Calculated properties

compound  space group  case  functional  DOS near EF (about ±0.4 eV) [states/eV per atom]
Zr4S2Se5Te  #156  substitutional Br impurity at the Te site (Br(Te)), 1 of 4 replaced  r²SCAN+D3(BJ)  0.234